DFT results

## TiTaCr4 in F-43m, neutral Ti vacancy, 24-atom cell
optPBE-vdW results
density of states within about 0.4 eV of the Fermi level: 0.842 states/eV per atom

## Mo5Al3 in C2/c, Mn substituting for Mo (14-fold site), 1 in 20
GGA-PBEsol results
lattice constant a: 11.01 Å
lattice constant b: 9.848 Å
lattice constant c: 4.912 Å
mean distance from the doped site to its 14 nearest neighbours: 2.800 Å
change in volume per atom: -1.023 %

## disilicon carbide in I-4m2, bismuth-for-silicon substitution (Bi_Si) (next to 4 C), 1 out of 20
PET-OMat-S (machine-learned potential) results
substitution energy: 3.91 eV

## WPt12 in Im-3, neutral hydrogen interstitial defect (H_i), supercell of 26 atoms, under tungsten-rich conditions
r2SCAN+SOC results
remark: doubtful: it includes the strain energy of another functional's geometry
formation energy: 0.26 eV